{"compound": "Ag2HgSiSe3Te", "space_group": "Cm", "method": "DFT (LDA)", "cell volume per atom [Å^3/atom]": 25.7}